According to PBE0-D3(BJ), the gas-phase reaction Ge(nacnac)2 → Ge(nacnac) + nacnac (nacnac: N,N'-dimethyl-2,4-pentanediiminato) (remark: a ground state's spin is unsure) has a Ge-N distance to the leaving ligand in the reactant of 1.814 Å, a total Wiberg-Mayer bond order to the leaving ligand of 1.63, a Bader charge on the leaving ligand in the reactant of -1.12 e and an electronic dissociation energy to unrelaxed fragments of 274 kJ/mol.